At the r²SCAN level, Sr₃MoN₄ (R3c, No. 161) shows a total magnetic moment per atom of 0.0 μB per atom.
According to r²SCAN, LaTiTaO6 (P212121) has a total magnetic moment per atom of 0.0 μB per atom.
According to r²SCAN+rVV10, CdIn₄I₂Br₄ (P4/mnc, No. 128) has a total magnetic moment per atom of 0.0 μB per atom.
At the r²SCAN+rVV10 level, KLiBe₂F₆ (P-1, No. 2) shows a total magnetic moment per atom of 0.0 μB per atom.